Calculated properties

Formula & Symmetry & Case & Theory & Remark & Result \\
\hline
reactant complex of the gas-phase addition Mo((CH3)3CN)2Cl2 + NH3 → Mo((CH3)3CNH)((CH3)3CN)(NH2)Cl2 & - & S = 0 & ωB97M-V//ωB97X-D3(BJ) & not checked against measurements & enthalpy at 298 K relative to the separated reactants -69.2 kJ/mol \\
tetragonal SrTiO$_{3}$(001) (SrO termination), clean at the outset, carrying 5.0 adsorbed HF per nm² & - & 1.21 nm² surface cell & r2SCAN+rVV10 & a rebuilt layer, which a real surface needn't reach; from a provisional projection & mean ICOHP of the intact back bonds to O before the modification (surface Sr bonded to 2 F of the added atoms) -0.63 eV; mean ICOHP of the intact back bonds to O after the modification (surface Sr bonded to 2 F of the added atoms) -0.49 eV \\
α-cristobalite SiO$_{2}$(101) surface with 4.9 single silanol groups per nm² & - & band of the O-H stretch of OH bonded to Ge (one mode per cell) at the reacting site after the step Ge-O-H* + HfCl4 → Ge-O-HfCl3* + HCl (earlier: GeCl4 binds at O-H and loses Cl as HCl, then H2O replaces the grafted group's Cl with OH, releasing HCl (three times)), cell area 1.6 nm² & PBEsol & such values missed their lab check in r2SCAN+rVV10; the product may have lower forms & harmonic wavenumber 3646 cm-1 \\
dissociation of adsorbed Zn(C$_{2}$H$_{5}$)(acac) into adsorbed Zn(acac) and adsorbed C$_{2}$H$_{5}$ on Co(0001) & - & acac: acetylacetonate & RPBE//rev-vdW-DF2 & a bond is so stretched that an adsorbate may be little more than its pieces; the reactant is unbound in this method, so this means little; the top lies below the separated reactants or products & activation barrier from the adsorbed reactant -0.02 eV \\
amorphous In-Zn mixed oxide with a molar In-to-Zn ratio of 1:2 & - & Zn atom (bonded to 5 O; 2.62 Å from the defect) at interstitial H (charge +1; as a hydroxyl; nearest metals Zn at 2.5 Å, In at 2.6 Å, Zn at 2.6 Å, Zn at 2.6 Å and In at 3.0 Å) & LAK on r2SCAN geometries & such values missed their lab check; a learned potential made the glass; includes a lasting rearrangement of the glass & quadrupole coupling C_Q of ⁶⁷Zn 16.8 MHz \\
SiO2 on 4H-SiC(11-20) & - & Si atom (bonded to 1 H at 1.46 Å, 2 O at 1.63 to 1.64 Å and 1 C at 1.88 Å; 1.7 Å from the defect's centre; 0.7 Å into the amorphous SiO2 from the interface) at an O vacancy (charge +2; 1.7 Å into the amorphous SiO2 from the interface) in a stack & r2SCAN ΔSCF on HSE06 geometries & atoms' shifts narrowly missed their lab check; one small model of the interface; a bond of the stack has broken; the frozen core made Si's shifts 12% too large in test molecules & core-level Si 2p binding-energy shift (relative to the same atom without the defect) 0.43 eV \\
Mo3Al & Pm-3n & Ni on Mo's site, rich limits set by the pure elements or spontaneous vacancies, ignoring other compounds & RPBE on r2SCAN geometries & not checked against measurements & solution energy (Mo-rich, Ni from bulk Ni) 1.04 eV; solution energy (Al-rich, Ni from bulk Ni) 0.73 eV \\
ferroelectric orthorhombic HfO$_{2}$ & - & $\mathrm{Ti_{Hf}}$ defect, charge -1, spin 1/2, about C1 symmetry, nucleus: O with 3 Hf at 2.09 to 2.20 Å and 1 Ti at 2.18 Å, 2.18 Å from the atom with the most spin & HSE06 & the electron may be partly the host's own & isotropic ¹⁷O hyperfine coupling a 1.82 MHz; axial ¹⁷O hyperfine coupling b (A∥ = a + 2b) -2.04 MHz; quadrupole coupling eQVzz/h of ¹⁷O -1.54 MHz; field-gradient asymmetry η 0.49; net spin on the atom (in its Voronoi cell) 0.013 electrons; net p spin on the atom (in its PAW sphere) 0.001 electrons \\